Computed values

The etch step (*O)2SiF2 + HF(g) + H2O(g) → (*O)SiF3 + *OH + H2O(g) (HF breaking the Si-O back bond, with H2O as the proton's relay; once the site has reacted with 1 HF) on amorphous SiO2 with 4.1 × 10¹⁴ F atoms/cm² (cleavage of the 1.60 Å bond of the Si initially coordinated by F at 1.56 and 1.57 Å and O at 1.60 and 1.60 Å, cell area 1.45 nm²) was studied in HSE06-D3(BJ)//r2SCAN+rVV10 (remark: not checked against measurements; one patch of a glass that a learned potential made; one site of one small amorphous model; the surface is metastable, as it has a lower form), where its total adsorption energy of the two co-adsorbed reactants (negative for exothermic adsorption) equals -0.88 eV, its overall reaction energy (isolated reactants to isolated products) equals -0.60 eV, its reaction energy from separated reactants to adsorbed products equals -1.12 eV and its E_des of the gaseous product equals 0.52 eV.

Within HSE06-D3(BJ)//r2SCAN+rVV10, the etch step (*N)2SiF2 + HF(g) + NH3(g) → (*N)SiF3 + *NH + NH3(g) (HF breaking the Si-N back bond, with NH3 as the proton's relay; once the site has reacted with 1 HF) on β-Si3N4(10-10) with 4.5 NH2 and 4.5 NH per nm² (1.32 nm² cell) (remark: not checked against measurements; a proton is already shared or passed in the adsorbed state) is found to have a total adsorption energy of both molecules before reaction, negative if bound of -1.53 eV.